Calculated properties

We ran HSE on the N_{O}-N_{O} associate in ZnO (charge +1, spin 1/2, about C1 symmetry, nucleus: Zn with 3 O at 1.91 to 1.93 Å and 1 N at 2.10 Å, 2.1 Å from the atom with the most spin) (remark: this charge is never the stable one; the isotropic part lacks core polarization) and found that its principal ⁶⁷Zn hyperfine value (smallest in size) is 15.3 MHz, its principal ⁶⁷Zn hyperfine value (middle in size) is 16.0 MHz and its principal ⁶⁷Zn hyperfine value (largest in size) is 24.7 MHz.